First-principles data

monoclinic Sn2H2Cl4 (space group P21/c) / r2SCAN+rVV10 / cell volume per atom: 24.6 Å^3/atom
tetragonal SrPd2Pb2 (space group P4/nmm) / PBEsol / cell volume per atom: 24.5 Å^3/atom